Calculated properties

the (010) SnZnAsSb surface (Cc) (12.9 Å film) was studied in PBEsol, where its CBM depth below vacuum equals 4.5 eV.